Simulation summary

Pm-3m SrTiO3(100) on P4/nmm NdSF(001) was studied in r2SCAN+rVV10, where its work of separation equals 0.928 J/m², its shortest distance across equals 2.62 Å and its interface dipole equals 0.435 eV.

Within r2SCAN+rVV10, cubic BeTe (110) covered by trigonal PtSe2 (0001) (remark: this method failed a lab check: work of separation) is found to have a work of separation of 0.229 J/m².

monoclinic As2S3 (010) covered by orthorhombic In4Se3 (010) was studied in r2SCAN+rVV10, where its work of separation equals 0.179 J/m², its shortest distance across equals 3.05 Å and its interface dipole equals 0.423 eV.

Within r2SCAN+rVV10, cubic CaO (100) covered by tetragonal AgAlSe2 (110) is found to have a work of separation of 0.591 J/m², a shortest distance across of 1.75 Å and an interface dipole of 1.70 eV.

rhombohedral Ag3AsSe3 (11-20) covered by tetragonal In (101) was studied in r2SCAN+rVV10 (remark: this method failed a lab check: work of separation), where its work of separation equals 0.781 J/m².

the V (110)/LiYF4 (112) (scheelite type) interface was studied in r2SCAN+rVV10 (remark: this method failed a lab check: a work of adhesion's change between two substrates), where its work of separation equals 0.880 J/m², its work of adhesion (at most twice the metal's surface energy) equals 0.883 J/m² and its contact angle equals 134 degrees.

Within r2SCAN+rVV10, P-3m1 TiS2(0001) on P63/mmc WSe2(0001) is found to have a work of separation of 0.395 J/m², a shortest distance across of 3.51 Å and an interface dipole of 0.928 eV.

orthorhombic Y3TaO7 (110) covered by cubic CeO2 (111) was studied in r2SCAN+rVV10, where its work of separation equals 2.06 J/m², its shortest distance across equals 2.21 Å and its interface dipole equals 0.450 eV.

Within r2SCAN+rVV10, Pna21 ZnSiN2(120) on P63/mmc AgAlO2(11-20) is found to have a work of separation of 2.31 J/m², a shortest distance across of 1.74 Å and an interface dipole of 1.36 eV.

rhombohedral LiCoO2 (0001) covered by cubic Li2O (111) was studied in r2SCAN+rVV10, where its work of separation equals 1.36 J/m², its shortest distance across equals 1.86 Å and its interface dipole equals 1.20 eV.

Within r2SCAN+rVV10, Fm-3m PbS(100) on Fm-3m MgO(100) is found to have a work of separation of 0.507 J/m², a shortest distance across of 2.97 Å and an interface dipole of -0.195 eV.

cubic HgF2 (111) covered by tetragonal In (101) was studied in r2SCAN+rVV10 (remark: this method failed a lab check: work of separation), where its work of separation equals 1.92 J/m².